## a 5-layer stack of InSe in AbbA CaaC AbbA BccB CaaC stacking, sites lettered from the bottom, anions in capitals
r²SCAN+rVV10 results
remark: not checked against measurements
mean electrostatic potential at layer 5's atoms minus layer 4's (from the bottom): -15.6 mV
electron transfer upward from layer 4 to layer 5: 0.42 ×10¹² cm⁻²